1. Hf₂Zr₂NbS₁₀ [P3m1, No. 156], at 1 GPa: HSE06+D3(BJ) near-Fermi-level density of states (DOS, window half-width ≈ 0.4 eV) 0.132 states/eV per atom
2. In₂B₄PSb₅ [P3m1, No. 156]: HSEsol near-Fermi-level density of states (DOS, window half-width ≈ 0.4 eV) 0.271 states/eV per atom
3. MoTi5ZrN7 [R3m]: DFT (LDA) near-Fermi-level density of states (DOS, window half-width ≈ 0.4 eV) 0.429 states/eV per atom
4. Mn₄Pt₂Pd₂CoNi₃ [I4mm, No. 107], on the lattice of Mn4Fe2Pd2CoNi3: DFT-PBEsol near-Fermi-level density of states (DOS, window half-width ≈ 0.4 eV) 1.108 states/eV per atom, spin polarisation of the electronic states near the Fermi level -2.38 %, maximum site-projected spin moment 3.517 μ_B